Calculated properties

Crystal & Symmetry & Functional & V_zz at the Pb nucleus [×10²¹ V/m²] & EFG asymmetry parameter η at the Pb site & V_zz at the Se nucleus [×10²¹ V/m²] & EFG asymmetry parameter η at the Se site \\
\hline
PbSe & Cmcm & r2SCAN+rVV10 & -20.4 & 0.14 & -1.04 & 0.75 \\